Task: estimate the HISS+SOC result for Ge4S2Se5Te in P3m1.
Answer: density of states within about 0.4 eV of the Fermi level 0.190 states/eV per atom

Task: estimate the HSE03+SOC result for ZrW2N3 in R32 (constrained to the TiW2N3 lattice).
Answer: density of states within about 0.4 eV of the Fermi level 0.278 states/eV per atom

Task: estimate the PBEsol result for CaLa2CSn in P4/mmm.
Answer: density of states within about 0.4 eV of the Fermi level 0.353 states/eV per atom

Q: What does r²SCAN give for Li5AgCu4 in Cmmm?
A: The density of states within about 0.4 eV of the Fermi level is 0.301 states/eV per atom and the highest zone-centre vibration of the computed cell is 446.4 cm⁻¹.

Q: What does r²SCAN give for C15 TaV2?
A: The density of states within about 0.4 eV of the Fermi level is 1.393 states/eV per atom.

Q: What does r²SCAN give for YZrSn2 in Pm?
A: The density of states within about 0.4 eV of the Fermi level is 0.422 states/eV per atom and the highest zone-centre vibration of the computed cell is 209.8 cm⁻¹.

Task: estimate the r²SCAN result for CaEuSn4 in P2/m.
Answer: density of states within about 0.4 eV of the Fermi level 0.346 states/eV per atom, spin polarisation near the Fermi level 68.70 %, highest zone-centre vibration of the computed cell 169.9 cm⁻¹, largest spin moment on one atom 6.970 μB and energy of mixing from CaSn2 and EuSn2 in the P-3m1 structure 0.305 meV/atom

Task: estimate the SG4 result for Hf2Nb7 in C2/m.
Answer: density of states within about 0.4 eV of the Fermi level 1.366 states/eV per atom

Task: estimate the r²SCAN result for MnPt5 in P2/m.
Answer: density of states within about 0.4 eV of the Fermi level 0.779 states/eV per atom, spin polarisation near the Fermi level 14.36 %, highest zone-centre vibration of the computed cell 223.5 cm⁻¹ and largest spin moment on one atom 4.163 μB

Q: What does HSE06 give for ScCu4Sn in F-43m?
A: The density of states within about 0.4 eV of the Fermi level is 0.526 states/eV per atom.

Task: estimate the AM05 result for ScTiB4 in P6/mmm ((1+1) SL).
Answer: density of states within about 0.4 eV of the Fermi level 0.245 states/eV per atom

Task: estimate the SG4 result for Ca3LaPd2Zn4 in C2.
Answer: density of states within about 0.4 eV of the Fermi level 0.552 states/eV per atom and energy of mixing from Ca2PdZn2 and La2PdZn2 in the Immm structure 5.415 meV/atom